| compound | space group | method | near-Fermi-level density of states (DOS, window half-width ≈ 0.4 eV) [states/eV per atom] |
|---|---|---|---|
| Sc2PdRh | P4/mmm | mTASK | 0.365 |
| Ti2Nb2RuAl7 | Imm2 | vdW-DF | 0.582 |